First-principles data

crystal  symmetry  method  remark  formation energy from the elements [eV/atom]  measured
La6MoO12  R-3  PBEsol  -  -3.26  -
Fe3Co4Sn2  P-3m1  HSE06  -  -0.21  -
CdSnSeTe  P6_3mc  r2SCAN+rVV10  -  -0.34  -
WPd6Au2  C2/m  MACE-MPA-0 (machine-learned potential)  -  -0.03  -
Ca3Y  Cmmm  optB88-vdW  doubtful: it includes the strain energy of another functional's geometry  0.09  -
RuRhFe2P4  Pm  LDA  doubtful: it includes the strain energy of another functional's geometry  -0.72  -
CsHS (cesium hydrosulfide)  P2_1/m  r²SCAN  -  -0.94  CsHS (Pm-3m): formation enthalpy -263.2 kJ/mol, or -0.9093 eV/atom
ZrNbIr10  C2/m  r²SCAN  -  -0.44  -
ScHf5N4  C2/m  PET-OMat-S (machine-learned potential)  -  -1.50  -
Sr2PbSnO  P4/mmm  MS1  -  -1.22  -
Cu2GeO3  Imm2  SOGGA  doubtful: it includes the strain energy of another functional's geometry  -0.87  -
LiFe2B2  I4/mmm  HSE06  doubtful: it includes the strain energy of another functional's geometry  0.18  -
ZrTaGa4  P6/mmm  r2SCAN+SOC  -  -0.20  -
NaCdF3  R3c  r²SCAN  -  -2.67  -
Co3Ni5  P4/mmm  PBEsol  -  -0.01  -
PtAu3Cu2Al10  Amm2  PBEsol  -  -0.22  -
Na2ScCoO4  P2/m  PBEsol  -  -2.09  -
ScTa4Fe5  P4/mmm  MACE-MPA-0 (machine-learned potential)  -  -0.18  -
AuBiOS  Cmme  r²SCAN  -  -0.70  -
ZrNbO4  Pmmm  SevenNet-0 (machine-learned potential)  -  -2.86  -
Pt2Cu  Fd-3m  HSE06  -  0.10  -
CdZn5S4Te2  R3  LDA  -  -0.68  -
LaCu5  F-43m  HSE06  -  -0.12  LaCu5 (P6/mmm): formation enthalpy -75.7 kJ/mol, or -0.131 eV/atom (298 K)
Mg6O5Se  C2/m  PBEsol  -  -2.33  -